- Ba3SiTe3Se2 [Pccn]: SCAN formation energy per atom -1.52 eV per atom
- CuBe [Pm-3m]: r2SCAN with the RPA's correction RPA-corrected average energy of a set of vacancies 0.98 eV
- TaNb38O40 [P4], neutral oxygen vacancy (VO), O-rich chemical potentials: DFT (r2SCAN) formation energy E_f 0.71 eV
- (H3O)2SnCl6·8H2O [P21/c]: r2SCAN+rVV10 bulk modulus B 16 GPa
- KNaLa2TiVO8 [P4mm]: DFT (r2SCAN) shear modulus μ 46 GPa, E 118 GPa
- Cd3ZnSe4 [P-43m]: r2SCAN+rVV10 bulk modulus B 57 GPa
- TaW7C8 [P-6m2]: DFT (r2SCAN) bulk modulus B 389 GPa
- MgNiTi3SnO10 [P-1], (001) surface: the study of adsorption in HSE06+D4 (starting from r2SCAN's structures) ΔE_ads(OH) at the HSE06-D4 level 0.86 eV
- Cs2MgI2Cl2 [I4/mmm]: r2SCAN+rVV10 shear modulus μ 7 GPa, E 19 GPa
- Zr3V2Si3C [P63/mcm], (10-10) surface: DFT (PBEsol) work function Φ 4.89 eV
- Ac3SiS2 [Pmma], (001) surface: DFT (r2SCAN) work function Φ 1.81 eV
- Y4GaO6(AsO4) [Cc]: DFT (r2SCAN) volume 14.3 A^3/atom